Simulation summary

Within r2SCAN+D3(BJ), CISb [Pmmn, orthorhombic] is found to have a directionally averaged hole effective mass (harmonic mean) of 1.018 m₀.
MgGe2ZnO4 [Pmm2, orthorhombic] was studied in MGGAC, where its directionally averaged hole effective mass (harmonic mean) equals 0.465 m₀.
Within DFT (LDA), Cs4Li2PBi [Amm2, orthorhombic] (remark: doubtful) is found to have a directionally averaged hole effective mass (harmonic mean) of 1.122 m₀.
Within DFT (r2SCAN), RbScGaF7 [Imma, orthorhombic] (remark: doubtful) is found to have a directionally averaged hole effective mass (harmonic mean) of 7.305 m₀.
CaIn2SnO6 [R-3, rhombohedral] was studied in DFT-PBEsol (remark: doubtful), where its directionally averaged hole effective mass (harmonic mean) equals 1.776 m₀.
Within PBEsol+D3, BaSr2CaS4 [Cmmm, orthorhombic] ((001)-plane biaxial strain: -2%) is found to have a directionally averaged hole effective mass (harmonic mean) of 0.476 m₀, an E_strain of 7.305 meV per atom and an average in-plane normal stress (+ tensile, − compressive) of -2.292 GPa.
CaBi2ZrO6 [R3, rhombohedral] was studied in DFT-PBEsol (remark: doubtful), where its directionally averaged hole effective mass (harmonic mean) equals 2.791 m₀.
LiNbO3-type MgTiO3 [R3c] (+0.75% uniaxial strain along [1-100]) was studied in DFT-PBEsol, where its directionally averaged hole effective mass (harmonic mean) equals 1.901 m₀, its E_strain equals 0.425 meV per atom and its uniaxial tensile stress (negative in compression) equals 1.781 GPa.